Computed values

When a Ga atom (bonded to 4 O; 3.90 Å from the defect) at interstitial H (charge -1; as a hydroxyl; nearest metals Ga at 2.4 Å, In at 2.6 Å, Ga at 2.8 Å, In at 3.0 Å and In at 3.1 Å) in amorphous In-Ga mixed oxide with a molar In-to-Ga ratio of 2:1 is calculated with LAK on r2SCAN geometries (remark: such values missed their lab check; a learned potential made the glass; metals trap two of the electrons, and in HSE06 such forms are almost never as stable as charge +1), the quadrupole coupling C_Q of ⁷¹Ga is -15.0 MHz.

We ran rev-vdW-DF2 on atomic Si adsorbed on Si-terminated NbSi2(10-12) precovered with 3.9 N per nm² (1.53 nm² cell) (remark: the surface itself rearranges; the layer rearranges into a lower form than its reference; the search may have missed a lower arrangement of the layer) and found that its net Bader charge on the adsorbate is -0.03 e, its work function change on adsorption is -0.05 eV and its highest harmonic wavenumber of the adsorbate is 303 cm-1.

We ran optB88-vdW//rev-vdW-DF2 on the reaction NiCp(NO)* + H* → Ni(NO)* + CpH* on Ni/Si-terminated NiSi(111) precovered with 2.6 H per nm² (1.16 nm² cell) (remark: the same calculation in rev-vdW-DF2 missed its lab check on clean surfaces' barriers; the layer rearranges into a higher form than its reference, and a lower one may exist; a lower path, on which other bonds change too, may exist; the clean surface's value is doubtful; only an estimate, as no saddle converged; further bonds break past the saddle) and found that its energy of the transition state less that on the clean surface, both relative to the gas is 1.14 eV.

When an As_O center in m-zirconium oxide (threefold O site, charge +5, As relaxed off the site, like an interstitial beside a vacancy) is calculated with HSE06 (partly with r2SCAN force constants) + T-matrix (remark: not checked against measurements; the defect's scattering is probably a little low; a charged defect's resonance can depend on the cell's size; the host's anharmonic force constants fit less well than usual), the lowest resonant phonon-scattering frequency (sharp or broad, from the scattering phase shifts) is 2.0 THz.

We ran hybrid DFT (HSE06) on a Hg_C center in cubic diamond (carbon) (charge +1, spin 3/2, about Td symmetry, nucleus: C with 4 C at 1.54 to 1.56 Å, 2.56 Å from the atom with the most spin, mean of 12 alike) and found that its isotropic ¹³C hyperfine coupling a is 3.32 MHz, its axial ¹³C hyperfine coupling b (A∥ = a + 2b) is -0.39 MHz, its net spin on the atom (in its Voronoi cell) is 0.015 electrons, its net s spin on the atom (in its PAW sphere) is 0.002 electrons and its net p spin on the atom (in its PAW sphere) is 0.010 electrons.

When the (Li_Ga–Mn_Ga) defect complex in wurtzite gallium(III) nitride (No. 186) (charge -2, spin 2, about Cs symmetry, nucleus: Ga with 4 N at 1.91 to 1.95 Å, 3.22 Å from the atom with the most spin) is calculated with hybrid DFT (HSE06) (remark: the isotropic part lacks core polarization), the isotropic ⁶⁹Ga hyperfine coupling a is 12.2 MHz and the axial ⁶⁹Ga hyperfine coupling b (A∥ = a + 2b) is 0.77 MHz.

We ran DFT (r2SCAN) on a Be_N center in TaN (tantalum mononitride) (No. 187) (rich limits set by the pure elements or spontaneous vacancies, ignoring other compounds) (remark: not checked against measurements; may not be converged with the cell's size) and found that its solution energy (Ta-rich, Be from bulk Be) is 3.96 eV and its solution energy (N-rich, Be from bulk Be) is 6.62 eV.

We ran DFT (r2SCAN) on N_i near the a-Al2O3/a-InGaZnO4 interface (1.1 Å into the amorphous InGaZnO4 from interface 1, bonded to 1 Ga + 2 O at charge +3, bonded to 1 Al + 1 Ga + 1 O + 1 Zn at charge -1, Fermi level at the VBM of amorphous InGaZnO4, against N2 molecules) (remark: one site in one model; a lower electronic state wasn't relaxed; not checked against measurements) and found that its formation energy (charge +1) is 1.37 eV.